tetragonal Sc2Pt9Zn in P4/mmm, neutral H_i, calculated in a cell of 24 atoms by HSE06 => mean density of states in a window of roughly ±0.4 eV centred on E_F 0.495 states/eV per atom
trigonal Ru2Ir(10-10) slab in P-3m1, film 7.0 angstroms in thickness by LDA => surface energy per unit area 3.7 J/m^2